We ran LAK on r2SCAN geometries on the nearest metal to an H on metal at an O vacancy holding two H (charge +2) in low-density amorphous structure of InGaZnO4 at 4.75 grams per cubic centimetre (remark: such values missed their lab check; a learned potential made the glass) and found that its arithmetic mean of the unsigned ⁷¹Ga quadrupole couplings C_Q (eQV_zz/h) at 6 such gallium sites is 17.8 MHz, its smallest absolute ⁷¹Ga NQCC (C_Q) across 6 sites where that atom is Ga is 11.2 MHz, its max abs(C_Q) of ⁷¹Ga for 6 sites with Ga as that atom is 32.3 MHz and its 1σ spread in the absolute ⁷¹Ga quadrupole coupling constant C_Q across 6 sites where the atom is Ga is 7.9 MHz.